Y8C4Bi (110) surface (space group C2/m, no. 12), 10.4 Å film by r2SCAN+D3(BJ)-ATM+SOC -> density of electronic states g(E) within roughly 0.2 eV on either side of the Fermi level 0.720 states/eV per atom
PdSrSb (100) surface (space group I4_1md, no. 109), 4.5 Å film by TASK (remark: doubtful) -> density of electronic states g(E) within roughly 0.2 eV on either side of the Fermi level 0.417 states/eV per atom
Co3Ti2Sc (space group P4/mmm, no. 123) by GGA-PBEsol -> density of electronic states g(E) within roughly 0.2 eV on either side of the Fermi level 0.936 states/eV per atom, DOS spin polarization near EF 5.43 %, Voigt–Reuss–Hill shear modulus 50.87 GPa, polycrystalline Young's modulus (Hill) 136.7 GPa, elastic modulus C11 200.7 GPa, elastic modulus C12 83.46 GPa
Mn4HfAs2 (100) surface (space group P4_2/mnm, no. 136), 10.4 Å film by rVV10 (remark: doubtful) -> density of electronic states g(E) within roughly 0.2 eV on either side of the Fermi level 0.850 states/eV per atom, DOS spin polarization near EF -10.18 %, largest single-site spin moment (m_max) 3.314 Bohr magnetons
Hf2MnRh (space group P4/mmm), (110) surface, 4.5 Å film by HSE -> density of electronic states g(E) within roughly 0.2 eV on either side of the Fermi level 0.563 states/eV per atom, DOS spin polarization near EF -29.54 %, largest single-site spin moment (m_max) 3.563 Bohr magnetons
LaOsGe3 (space group I4mm), (100) surface, 4.4 Å film by r2SCAN+D3(BJ) -> density of electronic states g(E) within roughly 0.2 eV on either side of the Fermi level 0.489 states/eV per atom
WTaC2, (11-20) film, about 7 Å thick, with Nb for the outermost Ta by HISS -> density of electronic states g(E) within roughly 0.2 eV on either side of the Fermi level 0.382 states/eV per atom
PdLaMgSi2 (100) surface (space group I-4m2, no. 119), 10.4 Å film by r2SCAN+D3(BJ)-ATM+SOC -> density of electronic states g(E) within roughly 0.2 eV on either side of the Fermi level 0.370 states/eV per atom
Ni6Nb2Ta5, (10-11) film, about 8 Å thick (on the ordered crystal's own axes) by r²SCAN -> density of electronic states g(E) within roughly 0.2 eV on either side of the Fermi level 1.018 states/eV per atom
Au8Ag3Ga2 (space group Cmmm), (110) surface, 13.9 Å film by HSE -> density of electronic states g(E) within roughly 0.2 eV on either side of the Fermi level 0.225 states/eV per atom
CuSn3O4 (space group Amm2, no. 38), sheet, 1 layer by LDA -> density of electronic states g(E) within roughly 0.2 eV on either side of the Fermi level 0.108 states/eV per atom
Sn2TaSe6 (space group C2/m, no. 12), sheet, 2 layers by r2SCAN+D3(BJ) -> density of electronic states g(E) within roughly 0.2 eV on either side of the Fermi level 0.186 states/eV per atom
CrRh3, (100) film, about 8 Å thick, with Pt for the outermost Cr by HSE -> density of electronic states g(E) within roughly 0.2 eV on either side of the Fermi level 0.887 states/eV per atom
BiSb3Te6 (space group Imm2, no. 44) by GGA-PBEsol -> density of electronic states g(E) within roughly 0.2 eV on either side of the Fermi level 0.662 states/eV per atom
Co2CuSn4 (space group R-3m), (10-11) surface, 3.5 Å film by r2SCAN+rVV10 (remark: doubtful) -> density of electronic states g(E) within roughly 0.2 eV on either side of the Fermi level 0.776 states/eV per atom
HfSrP2 (space group R3m, no. 160) by SCAN+rVV10 -> density of electronic states g(E) within roughly 0.2 eV on either side of the Fermi level 0.124 states/eV per atom